Simulation summary

The (010) surface of Pb5SSe3Te (Cm, #8) (8.7 Å film) was studied in DFT-LDA, where its electron affinity χ equals 3.84 eV. zircon-type ZrSiO4 was studied in MACE-MPA-0+D3(BJ) (machine-learned potential), where its heat of formation equals -3.34 eV atom⁻¹. When it is measured, the formation enthalpy is -2033.4 kJ/mol (zircon). Within GGA-PBEsol, substitutional P on the O site (P_O) (site 3 of 8) in β-bismuth tantalate (1 in 16) is found to have a total magnetization of the cell of 1 μ_B and a largest local magnetic moment (spin contribution) of 0.483 μ_B. Substitutional As on the Ge site (As_Ge) (site 1 of 3) in lanthanum nickel aluminum germanide (La2Ni3AlGe4) (C222, #21) (1 in 12) was studied in GGA-PBEsol, where its electronic density of states near the Fermi level (within about 0.4 eV) equals 0.426 states/eV per atom. manganese copper iron germanide (MnCuFeGe3) (Imma, #74) was studied in SOGGA, where its electronic density of states near the Fermi level (within about 0.4 eV) equals 0.681 states/eV per atom, its DOS spin polarization near E_F equals -2.60 % and its largest local magnetic moment (spin contribution) equals 1.926 μ_B. Within r²SCAN, a film, in (110) orientation, of gadolinium chromate(V) (about 10 Å thick) is found to have a work function φ of 5.04 eV. A two-dimensional crystal of Mo4S5Se2Te (Pm, #6) (2 layers) was studied in DFT-LDA, where its conduction-band effective mass equals 0.81 m0. intermetallic Fe3Co3PdNi9 (Pm, #6) was studied in GGA-PBEsol, where its electronic density of states near the Fermi level (within about 0.4 eV) equals 1.063 states/eV per atom, its DOS spin polarization near E_F equals -56.15 % and its largest local magnetic moment (spin contribution) equals 2.779 μ_B. Within GGA-PBEsol, cubic cesium hexabromostannate is found to have a heat of formation of -1.41 eV atom⁻¹. Substitutional Pb on the Ni site (Pb_Ni) in zirconium nickel silicide (ZrNi2Si2) (I4/mmm, #139) (1 in 10) was studied in r²SCAN, where its electronic density of states near the Fermi level (within about 0.4 eV) equals 0.429 states/eV per atom. A15 AlMo3 was studied in rev-vdW-DF2, where its electronic density of states near the Fermi level (within about 0.4 eV) equals 0.450 states/eV per atom. Substitutional Bi on the Ge site (Bi_Ge) (4-fold site) in barium gold indium germanide (Ba2AuIn4Ge3) (C222, #21) (1 in 9) was studied in HSE, where its electronic density of states near the Fermi level (within about 0.4 eV) equals 0.325 states/eV per atom. The (110) surface of intermetallic TiTa2Mo3 (P4/mmm, #123) (9.0 Å film) was studied in DFT-LDA (remark: doubtful: it includes the strain energy of another functional's geometry), where its surface energy σ equals 2.96 J/m². Within r2SCAN+D3(BJ), a sheet of AuNbS3 (P21/m) (1 layer) is found to have a heat of formation of -0.71 eV atom⁻¹. Within HSE, the (010) surface of Ga3NPSb (Cm, #8) (3.7 Å film) (remark: doubtful: it includes the strain energy of another functional's geometry) is found to have a surface energy σ of 0.33 J/m². Within AM05, substitutional Pd on the B site (Pd_B) in c-boron arsenide (1 in 27) (remark: doubtful) is found to have a total magnetization of the cell of 0.054 μ_B and a largest local magnetic moment (spin contribution) of 0.012 μ_B. Within r²SCAN, lead dioxide (Pnma, #62) is found to have a lattice constant a of 8.088 Å, a unit cell dimension b of 3.511 Å and a unit-cell parameter c of 5.632 Å. AsBaBiPd2 (Fmmm, #69) was studied in MS-PBEl, where its electronic density of states near the Fermi level (within about 0.4 eV) equals 0.435 states/eV per atom. Substitutional Se on the O site (Se_O) (site 1 of 4) in calcium gallium oxide (CaGa4O7) (C2/c, #15) (1 in 14) was studied in MS-B86bl (remark: doubtful: it includes the strain energy of another functional's geometry), where its energy of substitution equals 3.56 eV. The neutral Ti vacancy (V_Ti) (next to 8 Al and 4 Ti) in intermetallic Ti3AgAl4 (P2/m, #10) (32-atom cell) was studied in GGA-PBEsol, where its electronic density of states near the Fermi level (within about 0.4 eV) equals 0.727 states/eV per atom. intermetallic LaNb2Al4 (I4/mmm, #139) was studied in DFT-LDA (remark: doubtful: it includes the strain energy of another functional's geometry), where its heat of formation equals -0.34 eV atom⁻¹. A neutral Al-on-As antisite (Al_As) (site 4 of 6) in Al4As3Sb (P3m1, #156) (64-atom cell) was studied in GGA-PBEsol, where its calculated energy separation between the highest filled and lowest empty states equals 0.000 eV. Within PET-OMAD-S (machine-learned potential), tantalum vanadium tungsten silicide (TaVWSi6) (Fmm2, #42) is found to have a bulk modulus K of 187 GPa. Within HISS, the (100) surface of GeNi3Se4 (I-42m, #121) (5.4 Å film) is found to have a work function φ of 5.48 eV.